Te substituting for P in chalcopyrite ZnGeP2 [I-42d] (1 in 16) was studied in DFT-r2SCAN, where its lattice parameter a equals 5.500 Å, its lattice parameter c equals 10.82 Å, its ⟨d⟩ from the doped site to its 4 NNs equals 2.642 Å and its change in cell volume per atom equals 2.764 %.